[TASK] Li4SnS4 in I41/a: calculated excess of the least direct gap over the band gap in TASK = 0.16 eV
[TASK] scheelite-type BaMoO4 in I41/a: calculated excess of the least direct gap over the band gap in TASK = 0.00 eV
[TASK] beta-Ca3N2: calculated excess of the least direct gap over the band gap in TASK = 0.15 eV
[TASK] SnSe in P3m1, #156: calculated excess of the least direct gap over the band gap in TASK = 1.17 eV
[TASK] CdCN2 in R-3m: calculated excess of the least direct gap over the band gap in TASK = 0.64 eV
[TASK] MgCN2 in C2/m, #12: calculated excess of the least direct gap over the band gap in TASK = 0.00 eV
[TASK] Ba2YPaO6 in Fm-3m, #225: calculated excess of the least direct gap over the band gap in TASK = 0.00 eV
[TASK] 3R-AgCoO2: calculated excess of the least direct gap over the band gap in TASK = 0.19 eV
[TASK] KBiSe2 in R-3m, #166: calculated excess of the least direct gap over the band gap in TASK = 0.33 eV
[TASK] BaLaAlO4 in I4mm: calculated excess of the least direct gap over the band gap in TASK = 0.11 eV
[TASK] LiBC2N4 in I-42d: calculated excess of the least direct gap over the band gap in TASK = 0.14 eV
[TASK] SrAs2O6 in P-31m: calculated excess of the least direct gap over the band gap in TASK = 0.28 eV